Simulation summary

crystal; system; method; remark; reaction threshold energy from thermochemistry at 0 K [eV]
gas-phase dissociative ionization e⁻ + AuMe(N2) → AuMe + N2⁺ + 2 e⁻; -; PBE0-D3(BJ)//ωB97X-D3(BJ); not checked against measurements; 16.40
CHCHO⁻ formation by electron attachment to gas-phase CH2CHO with loss of a neutral hydrogen atom; parent molecule: vinoxy radical; r2SCAN-D4//ωB97X-D3(BJ); not checked against measurements; 2.81
electron-induced loss of a singly charged fluorine cation from gas-phase CH3F leaving neutral CH3 and 2 free electrons; -; ωB97M-V//ωB97X-D3(BJ); -; 22.15
gas-phase dissociative ionization e⁻ + GaH2(OSiMe3) → GaH2⁺ + OSiMe3 + 2 e⁻; -; r2SCAN-D4//ωB97X-D3(BJ); not checked against measurements; 11.71
gas-phase dissociative electron attachment e⁻ + ZrCl(OMe)3 → Zr(OMe)3 + Cl⁻; -; ωB97M-V//ωB97X-D3(BJ); not checked against measurements; 1.61
neutral loss of NH2 on electron ionization of gaseous RuCl(NH2) (products: RuCl⁺ + NH2 + 2 e⁻); -; ωB97M-V//ωB97X-D3(BJ); not checked against measurements; 11.21
gas-phase dissociative ionization e⁻ + GaMe2Cl → GaMe2⁺ + Cl + 2 e⁻; -; CCSD(T)//ωB97X-D3(BJ); not checked against measurements; 10.69
the gas-phase dissociative ionization e⁻ + AlClBr → AlCl + Br⁺ + 2 e⁻; -; PBE0-D3(BJ)//ωB97X-D3(BJ); not checked against measurements; 14.22
gas-phase dissociative ionization e⁻ + OMCTS → C8H23O4Si4 (SMILES [CH2][Si]1(C)O[Si](C)(C)O[Si](C)(C)O[Si](C)(C)O1) + H⁺ + 2 e⁻; parent molecule: octamethylcyclotetrasiloxane; r2SCAN-D4//ωB97X-D3(BJ); not checked against measurements; 17.74
gas-phase reaction e + NS → N⁺ + S + 2e; -; B2GP-PLYP-D3(BJ)//ωB97X-D3(BJ); not checked against measurements; 19.16
the gas-phase dissociative electron attachment e⁻ + TaF → Ta + F⁻; -; PBE0-D3(BJ)//ωB97X-D3(BJ); "not checked against measurements; includes a large, rough spin-orbit shift; an atom's spin-orbit lowering may be too small"; 2.66
TiI⁺ + Cl + 2e⁻ channel in electron ionization of gaseous TiClI; -; ωB97M-V//ωB97X-D3(BJ); not checked against measurements; 11.83
the gas-phase dissociative ionization e⁻ + GaHMe → GaMe + H⁺ + 2 e⁻; -; B2GP-PLYP-D3(BJ)//ωB97X-D3(BJ); not checked against measurements; 15.12
SiBrI2⁻ formation by electron attachment to gas-phase SiBr2I2 with loss of a neutral bromine atom; -; B2GP-PLYP-D3(BJ)//ωB97X-D3(BJ); not checked against measurements; 0.46
the gas-phase dissociative electron attachment e⁻ + Ge(OEt)2 → Ge(OEt)⁻ + OEt; -; PBE0-D3(BJ)//ωB97X-D3(BJ); "not checked against measurements; a structure keeps a stray imaginary mode"; 2.99
the gas-phase dissociative electron attachment e⁻ + IrH2Cl2 → IrH2Cl⁻ + Cl; -; r2SCAN-D4//ωB97X-D3(BJ); not checked against measurements; 1.23
the gas-phase dissociative electron attachment e⁻ + SiCpF2 → SiCpF⁻ (rearranged) + F; -; B2GP-PLYP-D3(BJ)//ωB97X-D3(BJ); not checked against measurements; 4.23
the gas-phase dissociative electron attachment e⁻ + MgBr(OH) → Mg(OH) + Br⁻; -; ωB97M-V//ωB97X-D3(BJ); not checked against measurements; 0.96
dissociative electron attachment to gas-phase InHBr2 yielding Br⁻ and InHBr; -; ωB97M-V//ωB97X-D3(BJ); not checked against measurements; 0.13
the gas-phase dissociative ionization e⁻ + SiF2Cl2 → SiF2Cl + Cl⁺ + 2 e⁻; -; CCSD(T)//ωB97X-D3(BJ); not checked against measurements; 17.84
electron-induced loss of a singly charged iodine cation from gas-phase GeCl2I2 leaving neutral GeCl2I and 2 free electrons; -; B2GP-PLYP-D3(BJ)//ωB97X-D3(BJ); not checked against measurements; 12.74
gas-phase dissociative electron attachment e⁻ + SnCl(NMe2)2 → Sn(NMe2)2⁻ + Cl; -; ωB97M-V//ωB97X-D3(BJ); not checked against measurements; 1.81
CBrI⁺ + I + 2e⁻ channel in electron ionization of gaseous CBrI2; -; ωB97M-V//ωB97X-D3(BJ); not checked against measurements; 10.23
gas-phase dissociative electron attachment e⁻ + RhCp(CO)(PH3) → RhCp(CO)⁻ + PH3; -; PBE0-D3(BJ)//ωB97X-D3(BJ); not checked against measurements; 0.57